DFT results

orthorhombic As2 Mg3 P1 Rb1 Zn1 [Pmm2, orthorhombic], using the CsMg₃ZnPAs₂ cell parameters by r2SCAN => lowest zone-center optical phonon frequency (negative if imaginary) -28.26 cm^-1, one-third of the trace of the high-frequency dielectric tensor 6.810, directionally averaged long-wavelength refractive index 2.610
tetragonal Cu1 Hf2 Sn1 [P4/mmm, tetragonal] by SevenNet-l3i5 (machine-learned potential) => lowest zone-center optical phonon frequency (negative if imaginary) 50.35 cm^-1
W2IrRh [P4/mmm] by PBEsol => lowest zone-center optical phonon frequency (negative if imaginary) 115.6 cm^-1, phonon-limited in-plane resistivity ρ_ab at room temperature 7.009 μΩ cm, phonon-induced electrical resistivity in the c direction at room temperature 9.083 μΩ cm, electron-phonon coupling strength λ 0.332, mean free path of electrons at room temperature 12.82 nm
tetragonal Cu1 Hf1 Pd1 Pt1 [I-4m2, tetragonal], (001) plane strained biaxially by +2.4% by MACE-MPA-0 (machine-learned potential) => lowest zone-center optical phonon frequency (negative if imaginary) 109.4 cm^-1